Na2SO4-III | r²SCAN | distance to the next valence band 0.20 eV
CoAuS2 (R-3m) | r²SCAN | distance to the next valence band 0.00 eV
triclinic C11H8N4O7 (P-1) | r2SCAN+rVV10 | distance to the next valence band 0.47 eV
C9H12N2O (P21) | r2SCAN+rVV10 | distance to the next valence band 0.00 eV
monoclinic cesium cobalt molybdenum oxide (CsCoMo2O8) (C2/m) | r2SCAN+U | distance to the next valence band 0.09 eV
triclinic C4H5N3BrCl (P-1) | r2SCAN+rVV10 | distance to the next valence band 0.05 eV
Cs2KTl3Cl6 (C2/m) | r2SCAN+rVV10 | distance to the next valence band 0.01 eV
leonardsenite (MgAlF5·2H2O) | r²SCAN | distance to the next valence band 0.05 eV